Calculated properties

Compound, Space group, Theory, Remark, CaF2–CaCl2 mixing energy (Pnma endmembers as reference) [meV per atom]
Ca4ClF7, #6, PET-MAD-S 1.6 (machine-learned potential), doubtful: the cell and its end members may not have kept one structure, 66.60